Calculated properties

Task: estimate the HSE06 result for LiYPdGe (F-43m) (in the LiYPdSn lattice).
Answer: theoretical smallest direct gap 0.849 eV

Task: estimate the r2SCAN-L result for half-Heusler MgPtSb (biaxially strained by -1% in the (110) plane).
Answer: density of states within about 0.2 eV of the Fermi level 0.413 states/eV per atom, mean Fermi velocity 7.893 10⁵ m/s, energy relative to the unstrained cell 2.027 meV/atom and mean in-plane stress, positive in tension -1.539 GPa

Task: estimate the LDA result for Ag2TeI6 (R-3).
Answer: volume 33 Å³ per atom

Task: estimate the DSH result for Rb3SO4F (P-43m).
Answer: theoretical band gap 9.5 eV